First-principles data

formula & space group & functional & result \\
\hline
RbMgInP2 & C2/m & r2SCAN+rVV10 shifted to the HSE06 gap & refractive index extrapolated to infinite wavelength 2.59; high-frequency dielectric constant 6.69; RI at 589 nm 2.99; long-wavelength refractive-index anisotropy 0.212; Δn at 589 nm 0.388; photon energy hν at the 1 per micron onset of direct absorption 1.84 eV \\
TiGa3 & I4/mmm & r2SCAN & B/G ratio 1.43; longitudinal sound velocity 5.58 km/s; transverse sound velocity 3.36 km/s; mean sound velocity v$_m$ 3.72 km/s; Debye characteristic temperature 445 K; minimum lattice thermal conductivity κ$_{min}$ 1.1 W/m·K \\
TlSeS & C2, monoclinic & r2SCAN+rVV10 & mean atomic volume 26.8 Å3/atom \\
La12Ru3In2 & I4/mmm & r2SCAN & optical reflectivity R at 450 nm 57 %; optical reflectivity R at 550 nm 60 %; optical reflectivity R at 633 nm 62 %; optical reflectivity R at 650 nm 62 % \\
Hf$_5$Al$_3$N & P6$_3$/mcm, hexagonal & r2SCAN & perceptual lightness L* 78; a* 1; CIELAB b* 7; C* value in CIELAB color space 7 \\
Ag$_2$F$_3$ & P4mm, tetragonal & r2SCAN & mean atomic volume 16.2 Å3/atom \\
La$_5$As$_2$O$_{10}$Br & C2/m, monoclinic & r2SCAN & n(As 4p) per atom summed over filled states 1.8; normalized first moment of the occupied As 4p projected density of states about the VBM -3.71 eV; n(O 2p) per atom summed over filled states 4.8; normalized first moment of the occupied O 2p projected density of states about the VBM -2.27 eV; n(Br 4p) per atom summed over filled states 5.4; normalized first moment of the occupied Br 4p projected density of states about the VBM -2.02 eV \\
La$_2$NiB$_{10}$ & Pbam, orthorhombic & r2SCAN & C$_{11}$ 377 GPa; C$_{12}$ 116 GPa; C$_{13}$ 53.9 GPa; C$_{22}$ 386 GPa; C$_{23}$ 48.9 GPa; C$_{33}$ 481 GPa \\
Fe2NiPtN & P4/mmm & r2SCAN & K$_0$ 219 GPa \\
BaCdAsF & P4/nmm, tetragonal & r2SCAN & E$_g$ (r2SCAN, no SOC) 1.31 eV \\
BaCaMgP$_2$ & Cmc2$_1$, orthorhombic & r2SCAN+rVV10 & shear modulus 32.6 GPa; Young's modulus 80.1 GPa; Poisson's ratio ν 0.23; crystal density 3.34 g/cm^3; bulk modulus 47.6 GPa; universal anisotropy factor A$_U$ 0.37 \\
BaAg$_2$Au$_2$ & I4/mmm, tetragonal & r2SCAN & bare conduction-electron plasma energy E$_p$ 4.60 eV; minimum unscreened plasma energy over polarizations 4.35 eV; lowest plasmon excitation energy 7.08 eV; −ε′/ε″ (633 nm) 0.30; solar absorptance α$_s$ (opaque) 37 %; visible light transmittance of a 10 nm film 42 % \\
Hf$_2$CrB$_6$ & P6/mmm, hexagonal & r2SCAN & ρλ product along the least favorable axis 28.2 ×10⁻¹⁶ Ω m²; charge-current spin polarization P$_j$ -1 % \\
ScNi$_8$P$_2$ & C2/m, monoclinic & r2SCAN & average Bader volume per Sc atom 10.5 Å^3; average Bader volume per Ni atom 11.3 Å^3; average Bader volume per P atom 13.4 Å^3 \\
Mg$_3$RhIn$_3$ & C2/m, monoclinic & r2SCAN & imaginary part of the interband dielectric function at 3 eV 13; imaginary part of the interband dielectric function at 5 eV 3.7 \\
CsLaMgBr6 & P-31c & r2SCAN+rVV10 shifted to the HSE06 gap & photon energy hν at the 1 per micron onset of direct absorption 5.57 eV; calculated absorption edge offset above E$_g$ 0.03 eV; photon energy hν at the 10 per micron onset of direct absorption 5.65 eV; direct contribution to the absorption coefficient at 589 nm 0.00 per μm; limiting efficiency of a 0.5-micrometre-thick solar cell based on the direct absorption spectrum 0.0 % \\